compound; case; theory; antimony Bader net charge at a total defect charge of +2 [e]; antimony Bader net charge at a total defect charge of 0 [e]; antimony Bader net charge at a total defect charge of -2 [e]
cubic La2O3; antimony on the lanthanum site, on the 8a site with 6 O neighbours at a mean 2.45 Å; DFT-r2SCAN; 2.96; 1.86; 0.65